Simulation summary

NaCl-type CaSe (external pressure of 0.5 GPa) was studied in r2SCAN+D4, where its effective mass of electrons equals 0.39 m₀.
lithiophilite (MnLiPO4) (-3% strain applied along the [001] axis) was studied in GGA-PBEsol (remark: not the ground state), where its effective mass of electrons equals 2.39 m₀.
orthorhombic VIn2PO8 in Amm2 (+3.6% equibiaxial strain in (001), other strain components zero) was studied in r²SCAN, where its effective mass of electrons equals 0.61 m₀.
Within rev-vdW-DF2, trigonal Ga3InSe3S in P3m1 (external pressure of 4.5 GPa) is found to have an effective mass of electrons of 0.10 m₀.